Simulation summary

## gas-phase reaction MnBr → Mn + Br
PBE0-D3(BJ) results
Mn-Br bond distance to the departing ligand in the reactant complex: 2.381 angstrom
total Mayer-Wiberg bond order to the leaving ligand: 0.56
relaxed force constant of the bond that breaks: 154 N/m
Bader charge of the leaving ligand in the reactant: -0.68 e
electronic bond dissociation energy without fragment relaxation: 325 kJ mol⁻¹